First-principles data

- methylated a-SiO2 (SiOCH model) with 2.8 Si-CH3 and 1.4 OH per nm², methylsilane adsorbed, 1.45 nm² cell, gas at 10 Pa: transition-state theory on rev-vdW-DF2//r2SCAN+rVV10 (remark: not checked against measurements; one patch of a glass that a learned potential made; the slab may have a lower form) log₁₀ of the equilibrium fractional surface coverage of the undissociated molecule at 250 °C, reactions excluded -7.5
- bare molybdenum(110), HCOOH adsorbed, 1.12 nm² cell, gas at 10 Pa: transition-state theory on optB88-vdW//r2SCAN+rVV10 (remark: not checked against measurements) log₁₀ of the equilibrium fractional surface coverage of the undissociated molecule at 250 °C, reactions excluded 0.0
- amorphous Si3N4 surface with 4.3 NH2 nm⁻² and 4.3 NH nm⁻², tetraisopropoxohafnium adsorbed on a full inhibitor layer of acetylacetone (enol) (bound by Hacac + NH2* → C5H7O2* + NH3; 3.4 per nm²), 1.16 nm² cell, gas at 10 Pa: transition-state theory on rev-vdW-DF2//r2SCAN+rVV10 (remark: not checked against measurements; crowded by its periodic images; one patch of a glass that a learned potential made; the slab has a lower form; with estimated vibrations) log₁₀ of the equilibrium fractional surface coverage of the undissociated molecule at 250 °C, reactions excluded -7.8
- amorphous HfO2 with 6.7 OH per nm², MoO2Cl2 adsorbed on a full inhibitor layer of 3-hexyne (bound by hexyne + H* → C6H11*; 2.5 per nm²), 1.19 nm² cell, gas at 10 Pa: transition-state theory on HSE06-D3(BJ)//r2SCAN+rVV10 (remark: not checked against measurements; one patch of a glass that a learned potential made; with estimated vibrations) log₁₀ of the equilibrium fractional surface coverage of the undissociated molecule at 400 °C, reactions excluded -9.6
- clean TiN(100) surface, MoCl5 adsorbed, 1.16 nm² cell, gas at 10 Pa: transition-state theory on rev-vdW-DF2//r2SCAN+rVV10 (remark: not checked against measurements) log₁₀ of the equilibrium fractional surface coverage of the undissociated molecule at 250 °C, reactions excluded 0.0
- bare ruthenium(0001), tetrakis(ethylmethylamido)hafnium adsorbed on a full inhibitor layer of acetic acid (bound by AcOH → C2H3O2* + ½ H2; 7.6 per nm²), less one molecule per cell,, 1.57 nm² cell, gas at 10 Pa: transition-state theory on r2SCAN+rVV10 (remark: not checked against measurements; with estimated vibrations) log₁₀ of the equilibrium fractional surface coverage of the undissociated molecule at 250 °C, reactions excluded -10.3
- bare W(110), HfCl4 adsorbed on a full inhibitor layer of trimethoxy(propyl)silane (bound by Si(nPr)(OMe)3 → SiC5H13O2* + CH2O* + ½ H2; 2.0 per nm²), 1.48 nm² cell, gas at 10 Pa: transition-state theory on r2SCAN+rVV10 (remark: not checked against measurements; with estimated vibrations) log₁₀ of the equilibrium fractional surface coverage of the undissociated molecule at 250 °C, reactions excluded 0.0
- a-Al2O3 with an OH site density of 7.2 sites/nm², Mo(CO)6 adsorbed on a full inhibitor layer of benzenethiol (bound by PhSH + OH* → C6H5S* + H2O; 2.7 per nm²), less one molecule per cell,, 1.11 nm² cell, gas at 10 Pa: transition-state theory on optB88-vdW//r2SCAN+rVV10 (remark: not checked against measurements; a better pose may have been missed; one patch of a glass that a learned potential made; the slab has a lower form; with estimated vibrations) log₁₀ of the equilibrium fractional surface coverage of the undissociated molecule at 250 °C, reactions excluded -5.9
- bare Cu(111), butylsilane adsorbed, 0.88 nm² cell, gas at 10 Pa: transition-state theory on r2SCAN+rVV10 log₁₀ of the equilibrium fractional surface coverage of the undissociated molecule at 250 °C, reactions excluded -4.1
- amorphous Ta2O5 with 4.7 OH per nm², tricarbonyl(trimethylenemethane)ruthenium adsorbed on a full inhibitor layer of acetylacetone (enol) (bound by Hacac + OH* → C5H7O2* + H2O; 3.1 per nm²), 1.27 nm² cell, gas at 10 Pa: transition-state theory on optB88-vdW//r2SCAN+rVV10 (remark: not checked against measurements; one patch of a glass that a learned potential made; the slab has a lower form; with estimated vibrations) log₁₀ of the equilibrium fractional surface coverage of the undissociated molecule at 250 °C, reactions excluded -5.9
- Cu2O(100) with 5.6 bridging OH per nm² (a model of copper's native oxide), MoCl5 adsorbed on a full inhibitor layer of (dimethylamino)trimethylsilane (bound by SiMe3(NMe2) + H* → SiC3H9* + C2H7N; 2.8 per nm²), 1.43 nm² cell, gas at 10 Pa: transition-state theory on optB88-vdW//r2SCAN+rVV10 (remark: not checked against measurements; its electronic state is in doubt; the adsorbed precursor is ionized, so this holds only at about one per cell; with estimated vibrations) log₁₀ of the equilibrium fractional surface coverage of the undissociated molecule at 400 °C, reactions excluded -6.0